DFT results

[r2SCAN] Ba3ThB24 [Im-3m]: rigidity modulus = 146 GPa, Young's modulus = 338 GPa
[r2SCAN] intermetallic TaW2Mo [C2/m]: rigidity modulus = 131 GPa, Young's modulus = 339 GPa
[r²SCAN+rVV10] CsBa4Sn4 [Pmmn]: rigidity modulus = 10 GPa, Young's modulus = 22 GPa
[r2SCAN] cobalt platinum phosphide (CoPtP) [Pmn2_1]: rigidity modulus = 70 GPa, Young's modulus = 186 GPa